Computed values

1. amorphous Ga-Zn mixed oxide with a molar Ga-to-Zn ratio of 1:1, O atom (neighbours Zn at 1.92 Å (which has 4 O), Zn at 1.93 Å (5 O), Zn at 1.99 Å (4 O), Zn at 2.07 Å (4 O); 2.49 Å from the defect) at interstitial H (charge 0; as H on metal; nearest metals Zn at 1.7 Å, Zn at 2.4 Å, Ga at 2.6 Å, Zn at 2.9 Å and Ga at 3.0 Å): LAK on r2SCAN geometries (remark: a learned potential made the glass; this form is never the stable one in HSE06) s-like net spin within the atom's PAW radius 0.006 electrons, p-orbital spin population in the atom's PAW sphere 0.120 electrons
2. Nb3B2 in P4/mbm: RPBE//rev-vdW-DF2 (remark: not checked against measurements) harmonic formation free energy at 200 °C -0.638 eV/atom, harmonic formation free energy at 300 °C -0.633 eV/atom, harmonic formation free energy at 400 °C -0.628 eV/atom
3. parallel bilayer of CdI2-type PbCl2 on InSe in AbbA AbC stacking, sites labeled bottom to top, uppercase for anions and lowercase for cations, strained to the same lattice parameter: r2SCAN+rVV10 (remark: not checked against measurements) total-energy difference E_tot − E_tot(AbbA BcA) 73.12 meV per unit cell, vertical distance between the nearest atomic planes of adjacent layers 3.770 Å, out-of-plane potential difference (top minus bottom, in vacuum) 21.4 mV
4. C guest atom in an interstitial hole of the asymmetric 22° (10 -9 -1 7)/(5 -11 6 7) grain boundary of A3 (hcp) Ru, site ranked 3 of 101 by stability with a machine-learned interatomic potential (1 = most stable), 0.84 solute atoms/nm²: GGA-PBEsol (remark: not checked against measurements) solute segregation energy with respect to the most stable solute site in bulk Ru (negative for attraction) -1.78 eV
5. gaseous PdO2, name: palladium dioxide: PBE0-D3(BJ)//ωB97X-D3(BJ) (remark: the singlet is spin-contaminated, so the true gap may differ much; a ground state's spin is unsure) singlet–triplet electronic energy gap (E_S − E_T) 0.09 eV
6. gas-phase reaction BMe2(StBu) → BMe2(SH) + Me2C=CH2: PBE0-D3(BJ) (remark: not checked against measurements) enthalpy of activation at 298 K (one step) 226.4 kJ mol⁻¹, molar entropy of activation for one step at 298 K and 1 bar 28 J/(mol K)
7. monoclinic HfO2 in P21/c, Ag on Hf's site, net spin 0 μB at charge +1 and 1 μB at charge 0: r2SCAN meta-GGA (remark: one charge is never the lowest (negative U); the host also self-traps holes; such energies were too low in their lab check) vertical photoionization energy for hole emission from charge state +1 2.33 eV
8. gas-phase dissociation Zr(MeCp)Me⁻ → Zr(MeCp)⁻ + CH3: ωB97M-V//ωB97X-D3(BJ) (remark: not checked against measurements; a ground state's spin is unsure; spin-contaminated) ΔE_diss(0 K) 2.83 eV
9. amorphous TiO2 with 4.1 OH per 100 Å² of surface, reaction [C5H6N]* + Ru(tmm)(CO)3 → [C5H6N]Ru(tmm)(CO)2* + CO (Ru(tmm)(CO)3 = tricarbonyl(trimethylenemethane)ruthenium) at a full inhibitor layer of pyridine (bound by pyridine + H* → C5H6N*; 1.4 per nm²), less one molecule per cell,, 1.46 nm² slab cell, gas phase at 10 Pa: transition-state theory on rev-vdW-DF2//r2SCAN+rVV10 (remark: not checked against measurements; a product has no bond to the surface, and might desorb; an unconfirmed saddle; one patch of a glass that a learned potential made; with estimated vibrations) log10(r_net / s⁻¹) per site at 150 °C, competing reactions neglected -19.3, log10(r_net / s⁻¹) per site at 250 °C, competing reactions neglected -15.8, log10(r_net / s⁻¹) per site at 350 °C, competing reactions neglected -13.4
10. amorphous 10:1:1 indium-gallium-zinc oxide, O atom (bonded to 4 In at 2.11 to 2.35 Å) (the lower in coupling of 2 such), defect-free, melt-quenched sample 4: r2SCAN with semicore states (remark: such values missed their lab check; a learned potential made the glass) oxygen-17 quadrupolar coupling C_Q 2.47 MHz
11. N2(ads) on the mixed Sc–Si termination of ScSi(010) (unit cell edges c < a < b): rev-vdW-DF2 change in zero-point energy upon adsorption 0.04 eV, Bader charge on the adsorbate (net) -0.86 e, adsorption-induced work function shift Δφ for a surface area of 1.16 nm² per adsorbate 0.45 eV, upper end of the adsorbate's harmonic vibrational spectrum 1688 cm⁻¹
12. bare W(110) surface, tetrakis(dimethylamido)molybdenum adsorbed on a full inhibitor layer of (dimethylamino)trimethylsilane (bound by SiMe3(NMe2) → SiC5H14N* + ½ H2; 2.0 per nm²), less one molecule per cell,, 1.48 nm² slab cell, gas phase at 10 Pa: transition-state theory on rev-vdW-DF2//r2SCAN+rVV10 (remark: not checked against measurements; with estimated vibrations) log10 of the fractional coverage of physisorbed or chemisorbed intact molecules in equilibrium with the gas at 250 °C, not counting reactions 0.0
13. Co(0001) at a terrace loading of 1.2 I/nm², etch step *CoI + *I → CoI2(g) (the Co is an adatom, and takes I from the terrace), surface area of 0.84 nm² per cell: RPBE//r2SCAN+rVV10 (remark: not checked against measurements; the open-shell product is less sure) effective activation energy E_a,eff (largest uphill climb from any state to a later one, desorption included) 2.39 eV
14. cobalt disilicide (CoSi2) in Fm-3m, fluorite-type structure, in uniaxial strain normal to (110), lateral lattice held: GGA-PBEsol (remark: past the first instability in r2SCAN) true tensile stress σ at ε = 33% 31.1 GPa
15. gaseous RhMeCl2, name: dichloro(methyl)rhodium: r2SCAN-D4//ωB97X-D3(BJ) (remark: not checked against measurements) negative-ion vertical detachment energy 3.16 eV
16. methylated silica glass (SiCOH) with three Si atoms for every two methyl groups (simulation cell Si27C18O45H54), one CH4 molecule, at the bottleneck of one simulation cell, centered 1.77 Å from the nearest atom of the unperturbed glass, shortest guest–host contact H···H 2.15 Å: transition-state theory on r2SCAN+rVV10 (remark: not checked against measurements; the glass is a bond-switching model; the gas only turns or shifts at the saddle; one of the path's saddles is unconfirmed, so the barrier may be too low; a lower path may be missing; the top is approximate, as no saddle converged; uncertain by an order of magnitude or more; a real film may be far more permeable) base-10 logarithm of the gas permeability of that cell in mol/(m·s·Pa) at 25 °C in the dilute limit -17.7, base-10 logarithm of the gas permeability of that cell in mol/(m·s·Pa) at 200 °C in the dilute limit -16.4, base-10 logarithm of the gas permeability of that cell in mol/(m·s·Pa) at 400 °C in the dilute limit -15.7